Calculations on YCuPdIn [#216] with LAK (remark: doubtful: it includes the strain energy of another functional's geometry) yield an energy of formation of -0.52 eV per atom.
With DFT-r2SCAN, we obtain for In2Ga4P3Sb3 [#156] an energy of formation of -0.30 eV per atom.